Si on the Sb site in In₄Ca₄SbAs₃ (R3m) (1 out of 4) was studied in DFT-PBEsol (remark: doubtful), where its substitution energy equals 1.16 eV.
Al8P4Sb3As (R3m) was studied in DFT-PBEsol, where its mean electron mass equals 0.33 electron masses.
Within PET-OMAD-S+D3(BJ) (machine-learned potential), HgCd₅S₃Te₃ (Pm) is found to have a volume of 28.2 Å³ per atom.
Within HSE03, the (11-20) surface of Li2NbBiO6 (R-3) (10.4 Å film) is found to have a calculated band gap of 2.03 eV.
Within SevenNet-l3i5 (machine-learned potential), a neutral W vacancy in W2AlN (P63/mmc) (32-atom cell, from the pure elements) is found to have a defect formation energy of -0.59 eV.
Within DFT-PBE, the (112̄0) surface of GeSi₂ (P3m1) (7.8 Å thick hydrogen-passivated film) is found to have an electron affinity of 3.19 eV.
The (112̄0) surface of AlNaSSe (R3m) (5.4 Å thick film) was studied in DFT (LDA), where its calculated smallest direct gap equals 1.574 eV.
An atomically thin sheet of GaInSSe was studied in HSEsol, where its calculated widest gap near the Fermi level equals 2.229 eV and its calculated gap between filled and empty levels equals 2.229 eV.
Within DFT-PBE, the (010) surface of SnSiO₄ (Cmmm) (6.4 Å thick film) is found to have an electron affinity of 5.83 eV.
In on the Si site (site 4 of 4) in PdPtIr₂Si₄ (Pm) (6.25% In doping) was studied in DFT-PBE, where its density of states within about 0.4 eV of the Fermi level equals 0.176 states/eV per atom.
Within DFT-PBE, Zn₂SSe (Cm) is found to have an energy of formation of -0.74 eV per atom.
Within DFT-PBEsol, Ga on the Si site (3-fold site) in Si₂CGe (P6₃mc) (6.25% Ga doping) is found to have a lattice constant a of 3.431 Å and a mean distance from the doped site to its 3 nearest neighbours of 2.156 Å.
ReMoS₂Se₂ (Cm) was studied in DFT (LDA), where its density of states within about 0.2 eV of the Fermi level equals 0.429 states/eV per atom.
Within EAM (force field), the (112̄0) surface of FePd (R3̄m) (9.5 Å thick film) is found to have a surface energy of 1.81 J/m².
Within DFT-PBEsol, Cd₃Na₂Se₃S (R3m) is found to have a density of 4.482 g/cm³, a mean distance to the nearest neighbour of 2.632 Å, a lattice constant a of 8.733 Å, a lattice constant c of 10.97 Å, a mean distance from S to its 5 nearest neighbours of 2.610 Å and a mean distance from Se to its 5 nearest neighbours of 2.721 Å.
Within DFT-PBEsol, TaWMo2P4 (Pmm2) is found to have a density of states within about 0.4 eV of the Fermi level of 0.371 states/eV per atom.